First-principles data

With r²SCAN, we obtain for Hf<sub>0.5</sub>Zr<sub>0.5</sub>O<sub>2</sub> (polar orthorhombic Pca2₁) doped with Sc on 6.25% of the cation sublattice and charge-balanced by vacancies on 1.56% of O sites ((001) film at +2% biaxial strain, one quasi-random Hf15Zr15Sc2O63 cell, single domain, axis 1 the long one and 3 along the polarization as counted from fluorite) (remark: not checked against measurements) a d<sub>33</sub>,eff of a clamped film along the film normal of -5.28 pm/V.

Calculations on wurtzite GaN alloyed with B at 8.33% of the cation sites ((0001) film at +3% biaxial strain, one quasi-random Ga44B4N48 cell, single domain) with r²SCAN (remark: the same calculation in r2SCAN+rVV10 missed its lab check) yield a d<sub>33</sub>,eff of a clamped film along the film normal of 2.86 pm/V.